the (110) surface of Ni was studied in RPBE, where its d-band centre of top-layer Ni relative to the Fermi level equals -1.35 eV.
Within DFT-PBEsol, 2 ML of pseudomorphic Ni on Cu(111) (remark: the added element's arrangement is assumed) is found to have a d-band centre of top-layer Ni relative to the Fermi level of -1.44 eV.